Computed values

1. PbBi2Te4 on WSi2N4: HSE06 with a spin-orbit shift calculated lower sheet's gap 2.730 eV, calculated upper sheet's gap 0.449 eV
2. Bi<sub>2</sub>Te<sub>3</sub>/GeH heterobilayer: HSE06 with a spin-orbit shift (remark: unreliable, as it has next to no gap) calculated lower sheet's gap 1.952 eV, calculated upper sheet's gap 0.439 eV
3. PbI<sub>2</sub>/WSeTe heterobilayer: HSE06 with a spin-orbit shift calculated lower sheet's gap 1.493 eV, calculated upper sheet's gap 2.450 eV
4. PtSe<sub>2</sub>/Bi<sub>2</sub>Te<sub>2</sub>Se heterobilayer: HSE06 with a spin-orbit shift calculated lower sheet's gap 0.506 eV, calculated upper sheet's gap 1.741 eV
5. BiClTe/HfS<sub>3</sub> heterobilayer: HSE06 with a spin-orbit shift calculated lower sheet's gap 1.937 eV, calculated upper sheet's gap 1.337 eV
6. PbBi<sub>2</sub>Te<sub>4</sub>/BiTeBr heterobilayer: HSE06 with a spin-orbit shift (remark: unreliable, as it has next to no gap) calculated lower sheet's gap 1.226 eV, calculated upper sheet's gap 0.449 eV
7. MoSi<sub>2</sub>N<sub>4</sub>/BiTeCl heterobilayer: HSE06 with a spin-orbit shift (remark: unreliable, as it has next to no gap) calculated lower sheet's gap 1.337 eV, calculated upper sheet's gap 2.396 eV
8. SnS<sub>2</sub>/BiOI heterobilayer: HSE06 with a spin-orbit shift calculated lower sheet's gap 1.938 eV, calculated upper sheet's gap 2.457 eV
9. CdPSe<sub>3</sub>/BiTeBr heterobilayer: HSE06 with a spin-orbit shift calculated lower sheet's gap 1.226 eV, calculated upper sheet's gap 2.368 eV
10. CdI<sub>2</sub>/BiI<sub>3</sub> heterobilayer: HSE06 with a spin-orbit shift calculated lower sheet's gap 2.035 eV, calculated upper sheet's gap 3.116 eV
11. Sb<sub>2</sub>Te<sub>3</sub>/BiBrTe heterobilayer: HSE06 with a spin-orbit shift calculated lower sheet's gap 1.226 eV, calculated upper sheet's gap 0.718 eV
12. BiBrTe/BiOBr heterobilayer: HSE06 with a spin-orbit shift calculated lower sheet's gap 3.008 eV, calculated upper sheet's gap 1.226 eV
13. HfNBr/BiTeCl heterobilayer: HSE06 with a spin-orbit shift calculated lower sheet's gap 1.337 eV, calculated upper sheet's gap 2.972 eV
14. PbFI/WTe<sub>2</sub> heterobilayer: HSE06 with a spin-orbit shift calculated lower sheet's gap 1.139 eV, calculated upper sheet's gap 2.692 eV
15. BiBrTe/TiNBr heterobilayer: HSE06 with a spin-orbit shift calculated lower sheet's gap 1.597 eV, calculated upper sheet's gap 1.226 eV
16. Bi<sub>2</sub>Se<sub>3</sub>/GaS heterobilayer: HSE06 with a spin-orbit shift calculated lower sheet's gap 3.297 eV, calculated upper sheet's gap 0.792 eV
17. SnS/BiTeI heterobilayer: HSE06 with a spin-orbit shift (remark: unreliable, as it has next to no gap) calculated lower sheet's gap 0.974 eV, calculated upper sheet's gap 2.126 eV
18. ZrNI on BiBrTe: HSE06 with a spin-orbit shift calculated lower sheet's gap 1.226 eV, calculated upper sheet's gap 1.168 eV
19. BiOBr on BiTeCl: HSE06 with a spin-orbit shift calculated lower sheet's gap 1.337 eV, calculated upper sheet's gap 3.008 eV
20. Bi<sub>2</sub>Te<sub>3</sub>/Sb<sub>2</sub>Te<sub>3</sub> heterobilayer: HSE06 with a spin-orbit shift (remark: unreliable, as it has next to no gap) calculated lower sheet's gap 0.718 eV, calculated upper sheet's gap 0.439 eV